Simulation summary

## In2Al5P5As2 (R3m)
MACE-MPA-0 (machine-learned potential) results
stiffness matrix element C44: 30.93 GPa
ν_VRH: 0.309
HV (empirical estimate): 5.470 GPa
longitudinal sound speed in the polycrystalline material: 6.167 km s⁻¹
shear sound speed (polycrystalline): 3.243 km s⁻¹
Debye temperature (elastic): 379.4 K